α-cristobalite SiO2(101) with 4.9 single silanols per nm², loss peak (mostly the antisymmetric deformation of CH3 bonded to Si) in the infrared difference spectrum (after less before, reacting groups only, field normal to the surface, 20 cm-1 line width) of the step O-SiMe3* + SiH2Cl2 → O-SiH2Cl* + SiMe3Cl (earlier: SiMe3(NMe2) binds at O-H and loses NMe2 as HNMe2), 1.6 nm² cell by r2SCAN+rVV10 (remark: such values missed their lab check in r2SCAN+rVV10; the product may have lower forms) -> harm. freq. 1463 cm⁻¹